Calculated properties

## indium gallium aluminum oxide (InGa2AlO6) in R3, biaxially strained by -1.2% in the (0001) plane
HSE06@PBE results
computed smallest direct gap: 4.656 eV

## ZnGeO3 in C2/c, +2.4% uniaxial strain along [001]
PBE+D3(BJ) results
computed band gap: 2.10 eV

## magnesium zinc sulfide (MgZn2S3) in Cm, Cm configuration
PET-OMat-S (machine-learned potential) results
V/N: 21.2 Å3/atom

## Sn2GeSiO8 in Cmmm, under uniaxial strain of +0.75% in the [010] direction
rigid-ion Morse (force field) results
total energy per atom referenced to zero strain: 0.854 meV/atom
uniaxial stress (tension positive): 3.485 GPa

## Ga6P3As2Sb in Cm, biaxially strained by -1% in the (010) plane
MACE-MPA-0+D3(BJ) (machine-learned potential) results
V/N: 22.1 Å3/atom

## Ag4CuInSn2 intermetallic in Pm, -3% biaxial strain in (010), no Poisson relaxation
DFT-r2SCAN results
avg. NN distance rNN: 2.752 Å
minimum first-shell coordination distance d_min of Cu: 2.670 Å
longest Cu–X distance (X = first-shell neighbor): 3.329 Å

## Cs4SnO4 in C2/c
MACE-MPA-0 (machine-learned potential) results
incompressibility: 27 GPa

## Cu2V2O6Te in C2/m
PBE+U results
a: 5.653 Å
b lattice parameter: 9.604 Å
c: 6.058 Å
β angle of the conventional unit cell: 107.8 degrees

## rock-salt lithium bromide, at a pressure of 1 GPa
TPSS results
effective mass of electrons: 0.34 m_e

## vanadium selenide (V2Se5) in I4/mmm, at a pressure of 3 GPa
DFT-PBEsol results
electronic DOS in a window of about ±0.2 eV centered on the Fermi energy: 0.702 states/eV per atom

## Mo3Co3Ge2Si in P-6
MACE-MPA-0 (machine-learned potential) results
shear modulus (VRH average): 75.14 GPa
VRH-averaged elastic modulus E: 202.5 GPa
elastic constant C11: 302.0 GPa
elastic constant C12: 162.5 GPa
elastic constant C13: 196.9 GPa
elastic constant C33: 276.2 GPa

## GeBi3SbTe7 in P3m1
DFT-r2SCAN results
effective mass of electrons: 0.12 m_e

## NaBaNbBiO6 in F-43m, at a pressure of 4 GPa
CHGNet 0.3.0 (machine-learned potential) results
V/N: 14.8 Å3/atom

## Ti2Si3C5 in P3m1
PET-OMat-S (machine-learned potential) results
elastic constant C44: 58.60 GPa
polycrystalline Poisson's ratio ν (Hill average): 0.286
vL (polycrystal): 9.361 km s⁻¹
polycrystalline shear wave velocity: 5.122 km s⁻¹
Debye characteristic temperature from elastic data: 751.5 K

## titanium niobium vanadium nitride (Ti2NbVN4) in R3m
MACE-MPA-0 (machine-learned potential) results
elastic constant C44: 171.2 GPa
polycrystalline Poisson's ratio ν (Hill average): 0.290
vL (polycrystal): 8.119 km s⁻¹
polycrystalline shear wave velocity: 4.417 km s⁻¹
Debye characteristic temperature from elastic data: 689.0 K

## ZrN in P-6m2, on the lattice of NbN
AM05 results
density of states at the Fermi level: 0.724 states/eV per atom
average Fermi velocity: 3.434 10⁵ m/s